| formula | space group | functional | Debye temperature (elastic) [K] |
|---|---|---|---|
| rhombohedral InPO$_{2}$ | R$\bar{3}$m | GGA-PBEsol | 428.9 |
| tetragonal Mg$_{6}$CdO$_{7}$ | I4/mmm | GGA-PBEsol | 729.9 |
| orthorhombic CsRbNa$_{2}$Ti$_{2}$O$_{6}$ | Amm2 | MACE-MPA-0 (machine-learned potential) | 266.9 |
| orthorhombic MgLa$_{2}$O$_{4}$ | Imma | GGA-PBEsol | 380.2 |